Calculated properties

Task: estimate the RPBE ΔSCF on r2SCAN+rVV10 geometries result for a surface Co atom (bonded to 9 Co, and to Cl of the adsorbate; 0.1 Å above the adsorbate-free surface's top heavy atom; one of 4 alike) beside intact adsorbed TaCl5 on bare Co(0001) (coverage 1.19 per nm²) (remark: its lab check passed, but had no case like this; about the mean of a spin-split line).
Answer: E_B(Co 2p3/2) − E_B(substrate Co 2p3/2) -0.22 eV